Relaxed structures from a DFT study of the reaction N-AlEt2* + NH3 + NH3 → N-AlEt(NH2)* + C2H6 + NH3 (co-reactant's ligand exchange; following N-H* + AlEt3 → N-AlEt2* + C2H6; the grafted Al is bonded to one N and two NH2 of the surface) on β-Si3N4(0001) with 6.0 NH2 and 6.0 NH per nm²

They can include metastable forms, forms that only their symmetry keeps from distorting, and reference structures, such as a clean host or a free molecule. Many lattices were held, and may come from another functional. Learned potentials proposed many of the starting structures, and made any amorphous part.

A slab (1 Al, 2 C, 51 H, 70 N and 45 Si atoms), relaxed in r2SCAN+rVV10 with the first 60 atoms held:
169
Lattice="13.1581 0 0 -6.5791 11.3953 0 0 0 27.5" pbc="T T F"
H 10.907 0.976 6
H 6.859 1.361 6
H 1.971 1.461 6
H 4.328 4.775 6
H 0.28 5.159 6
H 8.55 5.26 6
H -2.251 8.573 6
H 6.859 8.958 6
H 1.971 9.058 6
H 4.546 1.866 6.36
H -0.657 2.727 6.36
H 9.268 3.005 6.359
H -2.033 5.664 6.36
H 5.922 6.525 6.36
H 2.69 6.803 6.359
H 4.546 9.463 6.36
H -0.657 10.323 6.36
H -3.89 10.602 6.359
N 8.772 0 7.197
Si 10.487 0.212 7.197
Si 7.731 1.378 7.197
Si 1.52 2.207 7.197
N -0.203 2.392 7.197
N 4.609 2.426 7.197
N 8.752 2.779 7.197
N 2.193 3.798 7.197
Si 3.908 4.011 7.197
Si 1.152 5.177 7.197
Si 8.099 6.006 7.197
N -1.97 6.225 7.197
N 6.376 6.19 7.197
N 2.173 6.577 7.197
N -4.386 7.597 7.197
Si -2.672 7.809 7.197
Si 7.731 8.975 7.197
Si 1.52 9.804 7.197
N -0.203 9.989 7.197
N 4.609 10.023 7.197
N -4.406 10.375 7.197
N 4.386 0 8.649
N 10.985 1.02 8.649
N 1.97 1.372 8.649
N 6.782 1.406 8.649
Si 5.059 1.591 8.649
Si -1.152 2.42 8.649
Si 9.251 3.586 8.649
N -2.193 3.798 8.649
N 4.406 4.818 8.649
N 0.203 5.205 8.649
N 8.549 5.171 8.649
Si -1.52 5.39 8.649
Si 5.427 6.218 8.649
Si 2.672 7.384 8.649
N 4.386 7.597 8.649
N -2.173 8.617 8.649
N 1.97 8.969 8.649
N 6.782 9.003 8.649
Si 5.059 9.188 8.649
Si -1.152 10.017 8.649
Si -3.908 11.183 8.649
Si 10.494 0.195 10.098
Si 7.74 1.383 10.091
Si 1.505 2.209 10.107
N -0.223 2.4 10.091
N 4.615 2.413 10.094
N 8.748 2.795 10.099
N 2.193 3.799 10.125
Si 3.912 4 10.102
Si 1.157 5.187 10.1
Si 8.085 6.006 10.104
N -1.962 6.215 10.097
N 6.361 6.187 10.097
N 2.187 6.581 10.088
N -4.381 7.595 10.138
Si -2.66 7.804 10.102
Si 7.741 8.985 10.102
Si 1.506 9.801 10.095
N -0.217 9.993 10.101
N 4.628 10.009 10.097
N -4.398 10.387 10.096
N 2.195 11.393 10.122
N 10.981 1.009 11.545
N 6.787 1.395 11.54
Si 5.068 1.577 11.545
Si -1.188 2.423 11.537
Si 2.674 7.392 11.547
N 1.969 8.965 11.53
N 1.944 1.382 11.564
Si 9.219 3.598 11.57
N 4.427 4.782 11.564
N 0.208 5.214 11.552
N 8.523 5.18 11.569
Si -1.509 5.389 11.56
Si 5.421 6.197 11.563
N 4.393 7.589 11.649
N -2.16 8.614 11.555
N 6.808 9.003 11.561
Si 5.087 9.177 11.558
Si -1.126 10.014 11.593
Si -3.912 11.207 11.552
N -2.191 11.392 11.64
N 10.935 3.809 11.652
N -0.207 2.447 12.913
N 6.428 6.226 12.95
N 2.177 6.499 12.918
N 4.601 10.049 12.942
N -4.394 10.322 12.928
Si 10.498 0.217 13.007
Si 7.734 1.292 12.973
Si 1.471 2.207 13.037
N 4.568 2.423 12.952
N 8.709 2.704 12.956
Si 3.89 4 13.02
Si 1.148 5.139 13.011
Si 8.121 6.019 13.03
N -2.001 6.27 12.952
Si -2.676 7.839 12.995
Si 7.73 8.975 13.031
Si 1.527 9.776 12.996
N -0.157 10.023 12.992
N 2.194 3.774 13.147
N 2.218 11.361 13.148
N -4.371 7.613 13.207
H 4.204 1.755 13.634
H 9.489 2.627 13.615
H -0.542 3.118 13.603
H -2.445 5.638 13.622
H 2.935 6.451 13.601
H 6.076 6.902 13.628
H 4.116 9.42 13.591
H -3.863 10.611 13.745
N 2.222 8.934 14.339
N 6.712 1.143 14.421
N 10.893 1.136 14.418
N 4.324 4.899 14.427
N 0.168 5.047 14.423
N 8.701 5.182 14.426
N 6.748 8.914 14.443
N 1.658 1.417 14.542
H 6.034 1.904 14.454
H 8.409 4.222 14.547
H 1.91 7.983 14.484
N -2.062 8.682 14.461
H 1.079 0.583 14.583
H 11.859 1.4 14.563
H 5.301 5.113 14.575
H -0.521 5.752 14.628
H 6.029 9.612 14.57
Al -0.872 10.567 14.644
H 2.598 1.122 14.816
H -1.257 8.144 14.783
N 4.193 0.124 15.192
H 7.309 1.216 15.244
H 0.599 4.655 15.248
H -2.759 8.592 15.2
H 2.175 9.453 15.205
H 10.478 0.785 15.272
H 3.866 4.603 15.28
H 8.64 5.702 15.292
H 7.202 8.658 15.309
H 4.463 0.881 15.818
H -3.007 10.949 15.762
H 0.428 8.916 16.253
C -0.01 9.92 16.342
H 1.87 11.061 16.442
H -0.87 9.782 17.019
C 0.986 10.838 17.059
H 7.109 0.412 17.301
H 1.363 10.432 18.006

A slab (1 Al, 2 C, 51 H, 70 N and 45 Si atoms), relaxed in r2SCAN+rVV10 with the first 60 atoms held:
169
Lattice="13.1581 0 0 -6.5791 11.3953 0 0 0 27.5" pbc="T T F"
H 10.907 0.976 6
H 6.859 1.361 6
H 1.971 1.461 6
H 4.328 4.775 6
H 0.28 5.159 6
H 8.55 5.26 6
H -2.251 8.573 6
H 6.859 8.958 6
H 1.971 9.058 6
H 4.546 1.866 6.36
H -0.657 2.727 6.36
H 9.268 3.005 6.359
H -2.033 5.664 6.36
H 5.922 6.525 6.36
H 2.69 6.803 6.359
H 4.546 9.463 6.36
H -0.657 10.323 6.36
H -3.89 10.602 6.359
N 8.772 0 7.197
Si 10.487 0.212 7.197
Si 7.731 1.378 7.197
Si 1.52 2.207 7.197
N -0.203 2.392 7.197
N 4.609 2.426 7.197
N 8.752 2.779 7.197
N 2.193 3.798 7.197
Si 3.908 4.011 7.197
Si 1.152 5.177 7.197
Si 8.099 6.006 7.197
N -1.97 6.225 7.197
N 6.376 6.19 7.197
N 2.173 6.577 7.197
N -4.386 7.597 7.197
Si -2.672 7.809 7.197
Si 7.731 8.975 7.197
Si 1.52 9.804 7.197
N -0.203 9.989 7.197
N 4.609 10.023 7.197
N -4.406 10.375 7.197
N 4.386 0 8.649
N 10.985 1.02 8.649
N 1.97 1.372 8.649
N 6.782 1.406 8.649
Si 5.059 1.591 8.649
Si -1.152 2.42 8.649
Si 9.251 3.586 8.649
N -2.193 3.798 8.649
N 4.406 4.818 8.649
N 0.203 5.205 8.649
N 8.549 5.171 8.649
Si -1.52 5.39 8.649
Si 5.427 6.218 8.649
Si 2.672 7.384 8.649
N 4.386 7.597 8.649
N -2.173 8.617 8.649
N 1.97 8.969 8.649
N 6.782 9.003 8.649
Si 5.059 9.188 8.649
Si -1.152 10.017 8.649
Si -3.908 11.183 8.649
N 8.771 0 10.126
Si 10.492 0.201 10.102
Si 7.735 1.387 10.106
Si 1.504 2.208 10.1
N -0.22 2.393 10.094
N 4.618 2.411 10.096
N 8.758 2.792 10.095
N 2.193 3.798 10.132
Si 3.915 3.997 10.102
Si 1.161 5.19 10.101
Si 8.085 6.011 10.099
N -1.961 6.214 10.094
N 6.36 6.189 10.095
N 2.182 6.591 10.095
N -4.385 7.6 10.129
Si -2.665 7.799 10.101
Si 7.738 8.989 10.102
Si 1.507 9.805 10.101
N -0.219 9.989 10.093
N 4.619 10.01 10.094
N -4.399 10.39 10.095
Si 9.249 3.61 11.545
N 10.987 1.004 11.554
N 1.949 1.376 11.554
N 6.797 1.419 11.564
Si 5.078 1.586 11.559
Si -1.168 2.407 11.553
N -2.192 3.804 11.645
N 4.415 4.796 11.558
N 0.218 5.22 11.555
N 8.54 5.186 11.552
Si -1.5 5.388 11.553
Si 5.414 6.206 11.555
Si 2.666 7.403 11.558
N 4.386 7.596 11.647
N -2.166 8.6 11.556
N 1.953 8.976 11.555
N 6.797 9.012 11.556
Si 5.076 9.183 11.555
Si -1.161 10.006 11.553
Si -3.913 11.199 11.556
N 4.386 0 11.65
N -0.161 2.431 12.93
N 4.55 2.441 12.946
N 8.738 2.741 12.921
N 6.421 6.216 12.936
N -2.013 6.253 12.937
N 2.172 6.524 12.937
N -0.151 10.018 12.932
N 4.576 10.051 12.935
N -4.404 10.318 12.936
Si 10.481 0.22 13.026
Si 7.727 1.369 13.039
Si 1.529 2.212 13.013
Si 3.896 4.024 13.021
Si 1.146 5.162 13.018
Si 8.114 6.011 13.013
Si -2.679 7.826 13.018
Si 7.722 8.959 13.021
Si 1.549 9.81 13.022
N 8.777 0.01 13.159
N 2.193 3.797 13.183
N -4.381 7.596 13.187
H 4.07 1.81 13.594
H -0.496 3.104 13.62
H -2.401 5.615 13.63
H 2.922 6.492 13.628
H 6.084 6.896 13.619
H 4.167 9.425 13.631
H -3.648 10.279 13.621
H -0.513 10.672 13.622
H 9.303 2.981 13.725
N 2.081 1.369 14.411
H 5.972 1.973 14.378
N 4.337 4.928 14.425
N 0.142 5.089 14.426
N 8.637 5.167 14.442
N -2.228 8.725 14.426
N 6.725 8.883 14.429
N 2.101 8.997 14.431
H 1.77 0.416 14.545
N 11.03 0.904 14.516
H 12.024 1.11 14.507
N 6.8 1.388 14.483
H 5.316 5.14 14.56
H -0.499 5.858 14.571
H 1.796 8.049 14.597
H -1.239 8.893 14.561
H 6.05 9.621 14.577
H 8.123 4.322 14.662
H 10.555 1.723 14.875
H 2.062 1.895 15.274
H 3.903 4.612 15.283
H 0.646 4.869 15.276
H 8.657 5.771 15.255
H -2.667 8.411 15.282
H 7.217 8.656 15.283
H 2.114 9.563 15.276
H 9.579 0.128 15.992
H 4.055 0.619 16.111
Al 7.161 0.794 16.13
H 4.422 2.294 16.455
N 8.738 0.105 16.562
C 4.382 1.295 16.906
C 5.743 0.878 17.476
H 2.393 11.232 17.507
H 3.592 1.313 17.666
H -0.92 11.288 17.955
H 6.038 1.555 18.29
